DFT results

When water-induced Si–F bond rupture facilitated by HF in Si(OSiH3)(OH)2–F (a cluster mimicking fluorinated SiO2) under aqueous conditions (3 further explicit waters, etchant at 1 mol/L, associative path) is calculated with r2SCAN-D4/SMD//B3LYP-D4 (remark: this method missed its lab check), the Gibbs energy change ΔG for forming the prereaction complex from the separated reactants at 25 °C is 7.3 kJ mol⁻¹, the G_rel of the Si–O bond-forming, H-transfer transition state TS1 (25 °C, zero at separated reactants) is 55.9 kJ mol⁻¹, the relative Gibbs energy of the intermediate adduct (25 °C, separated reactants taken as zero) is 41.8 kJ mol⁻¹, the relative Gibbs energy of TS2 (Si-F cleavage and H transfer, 25 °C, separated reactants = 0) is 67.0 kJ mol⁻¹ and the ΔG(separated reactants → product complex) at 25 °C is 29.3 kJ mol⁻¹.

We ran ωB97M-V/C-PCM//B3LYP-D4 on the aqueous reaction of HF with NbO(OH)2-NHNbO(OH)2 (a model cluster for the oxidised surface of niobium nitride) that breaks the Nb–N bond (3 further explicit waters, etchant at 1 mol/L, a path on which the metal first binds the new group) (remark: this method missed its lab check; includes the metal's uptake of water; the metal may hold too few waters; forms with a further bridge, which can be much lower, were left out) and found that its Gibbs energy change ΔG for forming the prereaction complex from the separated reactants at 25 °C is -25.7 kJ mol⁻¹, its relative Gibbs energy ΔG of the intermediate (bond uncleaved, incoming non-water group bound to the metal, 25 °C, separated reactants as zero) is -109.3 kJ mol⁻¹, its relative Gibbs energy of TS2 (Nb-N cleavage and H transfer, 25 °C, separated reactants = 0) is -60.0 kJ mol⁻¹ and its ΔG(separated reactants → product complex) at 25 °C is -110.9 kJ mol⁻¹.

When the aqueous cleavage of the Si-O bond of Si(OSiH3)F2-OSiH3 (a cluster model of SiO2) by NH3 (3 further explicit waters, etchant at 1 mol/L, associative path) is calculated with ωB97M-V/C-PCM//B3LYP-D4 (remark: this method missed its lab check), the Gibbs energy change ΔG for forming the prereaction complex from the separated reactants at 25 °C is 35.5 kJ mol⁻¹, the activation free energy from the separated reactants to the first transition state (Si–N bond formation) at 25 °C is 56.3 kJ mol⁻¹, the free energy of intermediate 1 (adduct) at 25 °C with respect to the separated reactants is 19.4 kJ mol⁻¹, the Gibbs energy of the Si–O bond-forming transition state (TS2) at 25 °C measured from the reactants at infinite separation is 42.3 kJ mol⁻¹, the ΔG of the second intermediate vs. separated reactants (adduct, 25 °C) is 25.6 kJ mol⁻¹ and the ΔG(separated reactants → TS3) at 25 °C with 3 H transfers in TS3 is 57.7 kJ mol⁻¹.

We ran ωB97M-V/C-PCM//B3LYP-D4 on Si-O cleavage by aqueous HF/H3PO4 in a Si(OSiH3)2(OH)-OSiH3 cluster representing SiO2 (3 further explicit waters, etchant at 1 mol/L, its parts already together, associative path) (remark: this method missed its lab check) and found that its Gibbs energy change ΔG for forming the prereaction complex from the separated reactants at 25 °C is 43.8 kJ mol⁻¹, its activation free energy from the separated reactants to the first transition state (Si–F bond formation) at 25 °C is 68.3 kJ mol⁻¹, its free energy of intermediate 1 (adduct) at 25 °C with respect to the separated reactants is 54.6 kJ mol⁻¹, its ΔG of the second intermediate vs. separated reactants (adduct, 25 °C) is 44.2 kJ mol⁻¹, its TS3 free energy vs. free reactants (Si-O bond rupture, 25 °C) is 46.1 kJ mol⁻¹ and its ΔG(separated reactants → product complex) at 25 °C is 27.2 kJ mol⁻¹.

When Si-Si oxidation by HO2⁻(aq) at SiH(OH)-Si (edge of H-passivated Si10 cage, Si(100) cluster model) (3 further explicit waters, etchant at 1 mol/L, multistep oxidation) is calculated with ωB97M-V/C-PCM//B3LYP-D4 (remark: this method missed its lab check), the Gibbs energy change ΔG for forming the prereaction complex from the separated reactants at 25 °C is -16.3 kJ mol⁻¹, the activation free energy from the separated reactants to the first transition state (Si–O bond formation) at 25 °C is 19.9 kJ mol⁻¹, the relative Gibbs energy of the intermediate adduct (25 °C, separated reactants taken as zero) is -10.6 kJ mol⁻¹, the G(TS2) − G(separated reactants) for Si–O bond making, Si–Si and O–O bond breaking and H transfer at 25 °C is -2.8 kJ mol⁻¹ and the ΔG(separated reactants → product complex) at 25 °C is -518.0 kJ mol⁻¹.

We ran DLPNO-CCSD(T)/CBS//B3LYP-D4 plus ωB97M-V/SMD solvation on the aqueous Si(OH)2F-CH2SiH3 + F⁻ reaction (Si-C cleavage, SiC or SiCO cluster model) (3 further explicit waters, etchant at 1 mol/L, associative path) (remark: this method missed its lab check) and found that its Gibbs energy change ΔG for forming the prereaction complex from the separated reactants at 25 °C is 20.0 kJ mol⁻¹, its activation free energy from the separated reactants to the first transition state (Si–F bond formation) at 25 °C is 39.9 kJ mol⁻¹, its relative Gibbs energy of the intermediate adduct (25 °C, separated reactants taken as zero) is 17.9 kJ mol⁻¹, its ΔG_TS2 relative to the free reactants (Si-C breaking with H transfer, T = 25 °C) is 144.7 kJ mol⁻¹ and its ΔG(separated reactants → product complex) at 25 °C is -78.1 kJ mol⁻¹.

When the aqueous cleavage of the Ga-P bond of Ga(OH)2(H2O)-PH2 (a cluster model of GaP) by HF (6 further explicit waters, etchant at 1 mol/L, a path on which the metal first binds the new group) is calculated with r2SCAN-D4/SMD//B3LYP-D4 (remark: this method missed its lab check; includes the metal's uptake of water; the metal may hold too few waters), the Gibbs energy change ΔG for forming the prereaction complex from the separated reactants at 25 °C is -29.6 kJ mol⁻¹, the activation free energy from the separated reactants to the first transition state (Ga–F bond formation) at 25 °C is -1.6 kJ mol⁻¹, the Gibbs free energy of the first intermediate (bond intact, new non-water ligand on the metal) relative to the separated reactants at 25 °C is -37.6 kJ mol⁻¹, the Gibbs free energy of TS2 (2 H transfers) relative to the separated reactants at 25 °C is 20.2 kJ mol⁻¹, the Gibbs energy of the 2nd intermediate with respect to the infinitely separated reactants at 25 °C (bond retained, new group other than water coordinated to the metal) is -24.0 kJ mol⁻¹ and the ΔG(separated reactants → product complex) at 25 °C is -36.4 kJ mol⁻¹.

When the aqueous cleavage of the Si-H bond of Si(OSiH3)3-H (a cluster model of silicon's native oxide) by F⁻ (3 further explicit waters, etchant at 1 mol/L, associative path) is calculated with LC-ωPBE-D3(BJ)/SMD//B3LYP-D4 (remark: this method missed its lab check), the Gibbs energy change ΔG for forming the prereaction complex from the separated reactants at 25 °C is 50.7 kJ mol⁻¹, the relative Gibbs energy of the intermediate adduct (25 °C, separated reactants taken as zero) is 38.0 kJ mol⁻¹, the Gibbs energy of the second transition state relative to the separated reactants (Si-O forms, Si-H breaks and 2 H transfers, 25 °C) is 85.4 kJ/mol and the ΔG(separated reactants → product complex) at 25 °C is -45.9 kJ mol⁻¹.

When the aqueous cleavage of the Si-O bond of Si(OH)2-O in the ring Si(OH)2O(SiH2O) (a cluster model of strained SiO2) by F⁻ (3 further explicit waters, etchant at 1 mol/L, associative path) is calculated with ωB97M-V/C-PCM//B3LYP-D4 (remark: this method missed its lab check), the Gibbs energy change ΔG for forming the prereaction complex from the separated reactants at 25 °C is 1.0 kJ mol⁻¹, the activation free energy from the separated reactants to the first transition state (Si–F bond formation) at 25 °C is 19.3 kJ mol⁻¹, the relative Gibbs energy of the intermediate adduct (25 °C, separated reactants taken as zero) is -37.1 kJ mol⁻¹, the free energy of the second transition state (Si–O bond breaking) relative to the isolated reactants at 25 °C is -32.5 kJ mol⁻¹ and the ΔG(separated reactants → product complex) at 25 °C is -82.6 kJ mol⁻¹.

We ran ωB97M-V/SMD//B3LYP-D4 on the aqueous cleavage of the Si-O bond of SiF2-O in the ring SiF2O(SiH2O) (a cluster model of strained SiO2) by F⁻ (3 further explicit waters, etchant at 1 mol/L, associative path) (remark: this method missed its lab check) and found that its Gibbs energy change ΔG for forming the prereaction complex from the separated reactants at 25 °C is 38.9 kJ mol⁻¹, its relative Gibbs energy of the intermediate adduct (25 °C, separated reactants taken as zero) is -71.6 kJ mol⁻¹, its free energy of the second transition state (Si–O bond breaking) relative to the isolated reactants at 25 °C is -54.5 kJ mol⁻¹ and its ΔG(separated reactants → product complex) at 25 °C is -137.7 kJ mol⁻¹.

We ran DLPNO-CCSD(T)/CBS//B3LYP-D4 plus ωB97M-V/SMD solvation on Si–O bond cleavage by aqueous OH⁻ in the low-k organosilicate cluster model Si(CH3)2F-OSiH3 (3 further explicit waters, etchant at 1 mol/L, associative path) (remark: this method missed its lab check) and found that its Gibbs energy change ΔG for forming the prereaction complex from the separated reactants at 25 °C is 40.0 kJ mol⁻¹, its activation free energy from the separated reactants to the first transition state (Si–O bond formation) at 25 °C is 54.9 kJ mol⁻¹, its relative Gibbs energy of the intermediate adduct (25 °C, separated reactants taken as zero) is 22.0 kJ mol⁻¹, its free energy of the second transition state (Si–O bond breaking) relative to the isolated reactants at 25 °C is 32.3 kJ mol⁻¹ and its ΔG(separated reactants → product complex) at 25 °C is -3.9 kJ mol⁻¹.

When the aqueous oxidation of the Si-Si bond of Si(SiH3)2(OH)-SiH3 (a cluster model of silicon) by H2SO5 (3 further explicit waters, etchant at 1 mol/L, its parts already together, multistep oxidation) is calculated with ωB97M-V/SMD//B3LYP-D4 (remark: this method missed its lab check), the Gibbs energy change ΔG for forming the prereaction complex from the separated reactants at 25 °C is 16.0 kJ mol⁻¹, the G_rel of the Si–O bond-forming, H-transfer transition state TS1 (25 °C, zero at separated reactants) is 79.8 kJ mol⁻¹, the relative Gibbs energy of the intermediate adduct (25 °C, separated reactants taken as zero) is 78.0 kJ mol⁻¹, the G(TS2) − G(separated reactants) for Si–O bond making, Si–Si and O–O bond breaking and H transfer at 25 °C is 92.2 kJ mol⁻¹ and the ΔG(separated reactants → product complex) at 25 °C is -507.9 kJ mol⁻¹.